e + GeH2(OH2) → H + GeH(OH2)+ + 2e (dissociative ionization, gas phase) was studied in B2GP-PLYP-D3(BJ)//ωB97X-D3(BJ) (remark: not checked against measurements), where its thermochemical threshold Eth(0 K) equals 9.31 eV.
the polar dissociation of an isolated BHBr molecule to BH⁺ and Br⁻ by electron impact was studied in PBE0-D3(BJ)//ωB97X-D3(BJ) (remark: not checked against measurements), where its thermochemical threshold Eth(0 K) equals 10.27 eV.
Within B2GP-PLYP-D3(BJ)//ωB97X-D3(BJ), the gas-phase dissociative electron attachment e⁻ + MeCpH → C5H5 (SMILES [C]1=CC=CC1) + CH3⁻ (parent molecule: 1-methylcyclopentadiene) (remark: not checked against measurements) is found to have a thermochemical threshold Eth(0 K) of 4.63 eV.
electron-impact polar dissociation of Co(NO) gas to NO⁻ + Co⁺ was studied in B2GP-PLYP-D3(BJ)//ωB97X-D3(BJ) (remark: not checked against measurements; a ground state's spin is unsure; lacks the spin-orbit correction), where its thermochemical threshold Eth(0 K) equals 7.90 eV.
the polar dissociation of an isolated WSCl2 molecule to WSCl⁺ and Cl⁻ by electron impact was studied in CCSD(T)//ωB97X-D3(BJ) (remark: not checked against measurements; a ground state's spin is unsure), where its thermochemical threshold Eth(0 K) equals 9.21 eV.
the gas-phase EI fragmentation Au(PH3) + e⁻ → [PH3]⁺ + Au + 2e⁻ was studied in B2GP-PLYP-D3(BJ)//ωB97X-D3(BJ) (remark: not checked against measurements), where its thermochemical threshold Eth(0 K) equals 10.60 eV.
Within CCSD(T)//ωB97X-D3(BJ), e + H3PO4 → H + HOPO2OH+ + 2e (dissociative ionization, gas phase) (parent molecule: phosphoric acid) (remark: not checked against measurements) is found to have a thermochemical threshold Eth(0 K) of 15.42 eV.
the gas-phase dissociative ionization e⁻ + Ta(NEt)F3 → Ta(NEt)F2⁺ + F + 2 e⁻ was studied in B2GP-PLYP-D3(BJ)//ωB97X-D3(BJ) (remark: not checked against measurements), where its thermochemical threshold Eth(0 K) equals 14.35 eV.